Crystal  Theory  Remark  Result
Ru (0001) on top of β-YF3-structured YF3 (111)  r2SCAN+rVV10  this method failed a lab check: a work of adhesion's change between two substrates  ideal work of separation 0.78 J m-2; W_ad (capped at 2γ_metal) 0.78 J m-2; equilibrium wetting angle θ_eq 140 degrees
cubic GeTe (110)/rhombohedral AlF3 (10-14) stack  r2SCAN+rVV10  -  ideal work of separation 0.32 J m-2; minimum distance across the interface d_min 2.57 angstrom; dipole potential step across the interface -1.66 eV
P3221 SiO2(01-11) on P63/mmc Ti(10-10)  r2SCAN+rVV10  an idealized interface; this method failed its lab check  inverse interface capacitance (electronic response only) -1.6 m²/F; ΔEOT (frozen ions) -0.6 angstrom
brownmillerite-type Ca2Al2O5 (010)/ferroelectric orthorhombic HfO2 (110) heterointerface  r2SCAN+rVV10 with HSE06 band edges  -  valence band discontinuity ΔE_v (positive if higher in Ca2Al2O5) 0.59 eV; conduction band discontinuity ΔE_c (positive if higher in Ca2Al2O5) -0.16 eV
Sb(0001) on LaGaO3(120) (orthorhombic perovskite structure)  r2SCAN+rVV10 with HSE06 band edges  -  electron Schottky barrier 2.27 eV
hexagonal Ti2AlC (0001) contact to cubic Rb2Se (111)  r2SCAN+rVV10 with HSE06 band edges  this method failed a lab check: a barrier's change between two metals on one substrate  electron Schottky barrier 0.40 eV; hole Schottky barrier 2.23 eV
trigonal Si3N4 (10-10)/cubic Tl2PtCl6 (110) stack  r2SCAN+rVV10  -  ideal work of separation 0.48 J m-2; minimum distance across the interface d_min 2.04 angstrom; dipole potential step across the interface -0.57 eV
Ru2P/ZnSe (001) interface  DFT-r2SCAN  -  energy per unit interface area 1.14 J m-2
β-Al0.25In0.25Ga1.5O3–β-(Al0.375Ga0.625)2O3 heterointerface, coherently strained to (010)-oriented β-Ga2O3  a dielectric-dependent hybrid + SOC  this method failed a lab check: barrier for holes  valence band discontinuity ΔE_v (positive if higher in β-Al0.25In0.25Ga1.5O3) 0.008 eV
delafossite PtCoO2 (0001)/orthorhombic Sc2S3 (001) stack  r2SCAN+rVV10  this method failed a lab check: work of separation  ideal work of separation 2.61 J m-2
Pm-3m VRh3(110) on F-43m SiGe(110)  r2SCAN+rVV10 with HSE06 band edges  this method failed a lab check: a barrier's change between two metals on one substrate  electron Schottky barrier 0.95 eV; hole Schottky barrier 0.06 eV
AlAsSb (Sb fraction 0.9375)–GaSb heterointerface, coherently strained to (001)-oriented GaSb  HSE06 + SOC  -  conduction band discontinuity ΔE_c (positive if higher in GaSb) -0.419 eV; valence band discontinuity ΔE_v (positive if higher in AlAs0.0625Sb0.9375) -0.493 eV; calculated bandgap of AlAs0.0625Sb0.9375 1.502 eV; calculated bandgap of GaSb 0.589 eV
LaPt2/GaAs (110) interface  DFT-r2SCAN  -  energy per unit interface area 0.30 J m-2
InYO3/GaN  r2SCAN with hybrid band edges  a learned potential made the glass; this method failed a lab check: barrier for electrons  conduction band offset (InYO3 relative to GaN) -0.665 eV
BaHf electrode on ZrO2  r2SCAN with HSE06 band edges  a learned potential made the glass; doubtful  hole Schottky barrier 4.382 eV
I-42d CdSnAs2(110) on I-42d AgGaTe2(110)  DFT-HSE06  not checked against measurements  valence band discontinuity ΔE_v (positive if higher in CdSnAs2) -0.02 eV; conduction band discontinuity ΔE_c (positive if higher in CdSnAs2) -0.90 eV
ZrSi2-type HfGe2 (010) contact to cubic CdS (100)  r2SCAN+rVV10 with HSE06 band edges  this method failed a lab check: a barrier's change between two metals on one substrate  electron Schottky barrier 0.79 eV; hole Schottky barrier 1.32 eV
amorphous SiO2/largely crystalline HfO2 stack with an Zr–B oxide layer, 75% Zr and 25% B  DFT-r2SCAN  a learned potential made the glass  ΔV_th -0.106 V; increase in stack thickness 2.533 angstrom; relative energy per cation (crystalline oxide = 0) 0.339 eV
Pt3Ta electrode on HfSiO4  DFT-r2SCAN  a learned potential made the glass  Φ_m of the separated electrode 4.830 eV; W_sep (unrelaxed) 0.964 J m-2
hexagonal LaCu2 (0001)/rhombohedral YOF (0001) stack  r2SCAN+rVV10  -  minimum distance across the interface d_min 2.23 angstrom; dipole potential step across the interface 0.67 eV
NiGe/InGaAs2 (001) interface  DFT-r2SCAN  -  energy per unit interface area 1.14 J m-2
P21/c Ag2SiS3(001) on F-43m HoNiSb(110)  r2SCAN+rVV10 with HSE06 band edges  4f levels left out  valence band discontinuity ΔE_v (positive if higher in Ag2SiS3) -1.98 eV; conduction band discontinuity ΔE_c (positive if higher in Ag2SiS3) 0.12 eV
Mo (110) on top of wolframite-structured InTaO4 (010)  r2SCAN+rVV10  this method failed a lab check: a work of adhesion's change between two substrates  ideal work of separation 2.28 J m-2; W_ad (capped at 2γ_metal) 2.28 J m-2; equilibrium wetting angle θ_eq 109 degrees
CuS2/6H-SiC (000-1) interface  r2SCAN with HSE06 band edges  this method failed its lab check  electron Schottky barrier 0.98 eV; hole Schottky barrier 1.93 eV